Formula, Case, Method, Remark, Isotropic ¹³C hyperfine coupling constant [MHz], "Dipolar part of the ¹³C hyperfine interaction, (A∥ − A_iso)/2 [MHz]", Integrated spin magnetization in the atom's Voronoi volume [electrons], Np↑ − Np↓ in the atom's PAW sphere [electrons]
3C-SiC, "Fe_Si, 3C polytype, charge +2, spin 1, about Td symmetry, nucleus: C with 4 Si at 1.88 to 1.90 Å, 4.74 Å from the atom with the most spin, mean of 12 alike", DFT-HSE06, may be spin-contaminated, 0.13, -0.80, -0.018, -0.011